{"formula": "In6AlSb7", "sg": "R3", "xc": "PBEsol", "frequency of the lowest Γ-point optical mode (negative values denote imaginary frequencies) [1/cm]": 44.09}